Calculated properties

bixbyite In2O3, interstitial fluorine, charge 0, spin 1/2, about C1 symmetry, nucleus: In with 6 O at 2.10 to 2.23 Å, 2.11 Å from the atom with the most spin; r2SCAN on HSE06 geometries (remark: the isotropic part lacks core polarization); isotropic part of the ¹¹⁵In hyperfine interaction -124 MHz; anisotropic ¹¹⁵In hyperfine interaction constant b (A∥ = a + 2b) -1.48 MHz